Simulation summary

We ran HSE on niobium substituting for lead in PZT 50/50 [R3m] (lattice site of multiplicity 3 and Wyckoff letter a, bonded to 9 O, bond lengths averaging 2.77 Å) (remark: a lower state may be missing) and found that its zero-phonon transition energy for hole capture by the q = +2 defect is 2.43 eV, its relaxation energy for hole capture in charge state +2 is 1.17 eV, its mean phonon energy of the q → q + 1 hole-capture transition with q = +2 is 64 meV, its classical energy barrier for hole capture by multiphonon emission at charge +2 is 0.34 eV, its PL band maximum ħω_max for radiative capture of a VBM hole in charge state +2 is 1.26 eV and its 300 K emission peak width (FWHM) for capture of a VBM hole by the +2 charge state is 0.70 eV.
We ran ωB97X-D3(BJ) on gaseous BMe2(NiPr2) (name: (diisopropylamino)dimethylborane) and found that its B Hirshfeld charge is 0.16 e, its Hirshfeld partial charge on each Me ligand is -0.09 e and its Hirshfeld charge on the diisopropylamide ligand is 0.02 e.
We ran GGA-PBEsol on the band of the O-H stretch of OH bonded to Ga and In (one mode per cell) at the reacting site after the step O-H* + AlMe3 → O-AlMe2* + CH4 on OH-terminated amorphous InGaZnO₄ (6.9 OH nm⁻²) (lateral cell size 1.2 nm²) (remark: such values missed their lab check in r2SCAN+rVV10; one small patch, and a learned potential made the glass; the product may have lower forms) and found that its harm. freq. is 3687 1/cm.
We ran HSE06 on r2SCAN geometries on an In atom (bonded to 4 O and 1 H; to 5 O without the defect; 2.21 Å from the defect) at an O vacancy holding two H (charge +2; as one H on metal and a hydroxyl; the missing O was bonded to 1 In, 1 Ga and 2 Zn; nearest metals Zn at 2.0 Å, Zn at 2.0 Å, In at 2.2 Å, Ga at 2.4 Å and Zn at 3.4 Å) in amorphous multicomponent oxide with In, Ga and Zn cations in a mole ratio of 1:1:2 (remark: such values missed their lab check, which had only other elements; a learned potential made the glass) and found that its ¹¹⁵In C_Q is 249 MHz.
We ran HSE on a C atom (bonded to 3 C at 1.45 to 1.54 Å; 1.4 Å from the defect's centre; 1.3 Å into the 4H-SiC from the interface at the Si face (0001) of 4H-SiC) at a regular C-C bond with added 2 F (charge +1; spin moment 1 μB; 0.1 Å into the 4H-SiC from the interface at the Si face (0001) of 4H-SiC) in a stack of SiO₂/4H-SiC (polar faces, model 4) (remark: one small model of the interface; the passivant doesn't stay bonded at the defect; a bond of the stack has broken; the named bond stays whole, and another breaks) and found that its C IAO charge (ground state) is 0.24 e.
When CH3Br adsorbed on Si-terminated HfSi(210) (axes b < c < a) is calculated with rev-vdW-DF2 (remark: this method missed its lab check on binding energies), the G_ads (harmonic), 10 Pa, 200 °C is 0.25 eV, the G_ads (harmonic), 10 Pa, 300 °C is 0.47 eV and the G_ads (harmonic), 10 Pa, 400 °C is 0.69 eV.
We ran PBEsol ΔSCF on r2SCAN geometries on Sr on Zr's site next to interstitial F in monoclinic ZrO2 [P21/c] (charge -3, atom: Sr with 7 O at 2.32 to 2.52 Å and 1 F at 2.49 Å, part of the defect) (remark: such values missed their lab check, which had only other elements) and found that its Sr 3d core-level binding energy shift relative to substitutional Sr on the Zr site in charge state -2 is 0.12 eV.
When the mean spectrum of 8 random O atoms in amorphous multicomponent oxide with In, Ga and Zn cations in a mole ratio of 2:1:1 (quenched, defect-free, sample ID 8, 1 eV broadening applied, energy calibrant: measured ZnO peak) is calculated with r2SCAN with half a core hole (remark: such values missed their lab check; a learned potential made the glass), the O K-edge absorption onset at a cross section of 0.25 Mb is 532.10 eV, the center of gravity of the O K-edge absorption from 528 to 548 eV is 538.74 eV, the E_peak (O K-edge XAS, peak 1 of 2) is 534.7 eV and the hν at the 2nd of 2 O K-edge absorption maxima is 538.0 eV.
We ran r2SCAN molecular dynamics on one impact of a neutral 25 eV Ar atom on Si(100)-(2×1), with one H on each dimer atom, after adding 5.1 HCl per nm² (θ = 0°, impact point 0.1 Å from the uppermost Si atom, impact parameter 1.65 Å to an Cl at +1.1 Å and 0.10 Å to an Si at 0 Å relative to the top, T_s = 0 K, depth positive below the highest host atom, negative above) (remark: one trajectory, not a mean) and found that its distance between the projectile and the closest atom at time 45.7 fs is 2.23 Å, its distance between the projectile and the closest atom at time 69.9 fs is 2.94 Å and its distance between the projectile and the closest atom at time 92.1 fs is 3.71 Å.
We ran DD-RSH-CAM on an interstitial platinum atom in HZO [Cmmm] (remark: a lower state may be missing; spin-orbit coupling matters here, and is left out; less sure for a partly filled d or f shell; this method missed its lab check) and found that its trap level E_t − E_v (4+/2+) is 2.72 eV, its trap depth E_c − E_t (4+/2+) is 3.80 eV, its trap level E_t − E_v (2+/0) is 3.75 eV, its trap depth E_c − E_t (2+/0) is 2.77 eV, its trap level E_t − E_v (0/2-) is 5.11 eV and its trap depth E_c − E_t (0/2-) is 1.41 eV.
We ran GGA-PBEsol on S substituting for Cu at the Σ5 (210)[001] symmetric tilt grain boundary in fcc Cu (one S atom per 0.14 nm² of boundary, pulled along its normal at 0 K with the lateral lattice held, 30-site bicrystal 3.6 Å across at its narrowest with boundaries 12 Å apart, strain counted from the clean bicrystal's length, tension positive) (remark: not fully relaxed; a rearranged structure's, as it has already given way in part) and found that its normal stress under 9% tensile strain is 4.7 GPa, its normal stress under 18.75% tensile strain is 8.5 GPa, its normal stress under 19.5% tensile strain is 7.7 GPa and its normal stress under 21% tensile strain is 7.3 GPa.
We ran r²SCAN on Ge substitution for Al at the (112)[11̄0] symmetric tilt GB in CuAl₂ (θ phase) (one segregated atom for every 0.83 nm² of boundary) (remark: not checked against measurements) and found that its minimum segregation energy over all sites, relative to a substitutional site in bulk CuAl₂ (negative if bound) is -0.04 eV.
When an O atom (bonded to 3 In and 1 Ga; 3.97 Å from the defect) at interstitial H (charge +1; as a hydroxyl; nearest metals In at 2.7 Å, In at 2.7 Å, In at 2.8 Å, In at 2.9 Å and In at 3.0 Å) in amorphous In-Ga oxide (In:Ga = 3:1) is calculated with r²SCAN (remark: not checked against measurements; a learned potential made the glass; includes a lasting rearrangement of the glass; without the cell's charged background, about 0.2 eV higher per unit of positive charge; with the core hole its sign may differ), the initial-state O 1s core-level shift (CLS) from the mean O binding energy in the defect-free film is 0.24 eV and the O 1s binding energy shift in the initial-state approximation, relative to the same atom without the defect is 0.04 eV.
We ran vdW-DF2 on N₂H₄ on the bare tantalum (110) surface (0.81 intact molecules per nm²) (remark: the same calculation in r2SCAN+rVV10 missed its lab check) and found that its adsorption energy, defined as E(adsorbate/surface) − E(surface) − E(free adsorbate) is -1.20 eV.
We ran ωB97M-V//r2SCAN+rVV10 on the reaction NH3(g) + H* → NH2* + H2(g) (exchange with a surface group; the molecule's H atom bonds to the surface group's H atom, and the rest of the molecule stays on the surface) at a surface In atom on H-terminated InN(0001) (3/4 ML H, 1.30 nm² supercell) (remark: not checked against measurements; a higher saddle may lie on the way; the barrier may be largely the molecule's release from another site; the saddle covers only a later part of the step; the saddle may be that of another motion) and found that its activation barrier from the adsorbed state is 1.49 eV and its transition-state energy relative to the separated reactants is -0.21 eV.
We ran HISS + one-dimensional multiphonon theory with HSE06 coupling on a complex of phosphorus substituting for silicon and a carbon antisite on the silicon site in 4H-silicon carbide [P6₃mc] (on two quasi-cubic Si lattice sites, total spin moment 0 μB in the +1 charge state and 1 μB in the 0 charge state) (remark: one charge is never the lowest (negative U); from an extrapolated curve; other routes probably dominate; such values missed their lab check badly, and real capture can be far faster) and found that its electron capture cross section by direct multiphonon emission at 300 K for the defect in charge state +1 is 6.7e-19 cm².